DFT results

r2SCAN gives Mn substituting for Al at the Σ5 (310)[001] symmetric tilt grain boundary in RhAl with the CsCl structure (substituting for Al 1.9 Å from the boundary plane, one solute atom per 0.84 nm²) (remark: not checked against measurements) a solute segregation energy, referenced to a substitutional site in bulk RhAl (negative values favour segregation) of 0.12 eV.